Simulation summary

Ge on Si's site next to S on Si's site in diamond cubic Si [Fd-3m] (net spin 0 μB at charge +2 and 1 μB at charge +1) was studied in DD-r2SCAN (remark: such barriers missed their lab check, and real ones can be far lower), where its classical barrier to hole trapping by the defect in charge state +1, from configuration-coordinate curves equals 0.16 eV and its Marcus hole-capture barrier, q = +1 equals 0.17 eV.
Within r2SCAN, a vacancy of Si next to interstitial F in 4H-SiC [P63mc] (on the hexagonal site of Si, net spin 1 μB at charge 0 and 2 μB at charge -1) (remark: the spin is unsure; may be a broken-symmetry spin state; such barriers missed their lab check, and real ones can be far lower) is found to have a classical thermal barrier for electron capture from the 1D configuration-coordinate model, starting charge state 0 of 0.99 eV, a non-radiative electron-capture barrier by Marcus theory, starting from charge state 0 of 0.91 eV, a classical barrier to hole trapping by the defect in charge state -1, from configuration-coordinate curves of 1.55 eV and a Marcus hole-capture barrier, q = -1 of 1.54 eV.
Within HSE06, S_O-V_Ga in β-Ga2O3 (Ga site: 4-fold O coordination, mean distance 1.84 Å, O site: 3-fold Ga coordination, mean distance 1.91 Å, net moment 0 μB (q = -1) and 1 μB (q = -2), metastable geometry for q = -1) (remark: the same atoms are lower as another defect; a lower electronic state was found; one charge is never the lowest (negative U); one vibration describes it poorly; such barriers missed their lab check, and real ones can be far lower) is found to have a classical thermal barrier for electron capture from the 1D configuration-coordinate model, starting charge state -1 of 0.35 eV.
Mg on Si's site next to Si on N's site in β-Si3N4 [P63/m] (on the N site with 3 Si neighbours at a mean 1.74 Å, net spin 1 μB at charge +2 and 0 μB at charge +1, in a metastable form at charge +1) was studied in r2SCAN (remark: it has rearranged away from the named sites; a lower electronic state was found; such barriers missed their lab check, and real ones can be far lower), where its classical barrier to hole trapping by the defect in charge state +1, from configuration-coordinate curves equals 0.95 eV and its Marcus hole-capture barrier, q = +1 equals 0.80 eV.
Within DD-r2SCAN, a Pd_Ge center in alpha-Ge (spin magnetic moments of 1 and 0 μB in charge states -1 and -2, respectively) (remark: the spin is unsure; the carrier changes its orbital on the way; from an extrapolated curve; such barriers missed their lab check, and real ones can be far lower) is found to have a classical barrier to hole trapping by the defect in charge state -2, from configuration-coordinate curves of 0.56 eV.
Within HISS, an Os_Al center in wurtzite AlN (spin magnetic moments of 2 and 1 μB in charge states +3 and +2, respectively) (remark: such barriers missed their lab check, and real ones can be far lower) is found to have a classical barrier to hole trapping by the defect in charge state +2, from configuration-coordinate curves of 0.00 eV and a Marcus hole-capture barrier, q = +2 of 0.00 eV.